crystal  system  method  remark  0/-1 CTL referenced to the VBM of amorphous InGaZn4O7 [eV]  0/-2 CTL referenced to the VBM of amorphous InGaZn4O7 [eV]
an O vacancy with added NH near the interface of amorphous Al2O3 on amorphous InGaZn4O7  0.2 Å into the amorphous Al2O3 from interface 1  r2SCAN  one site in one model; one charge is only metastable; the passivant doesn't stay bonded at the defect; the same calculation in HSE06 missed its lab check  4.25  2.85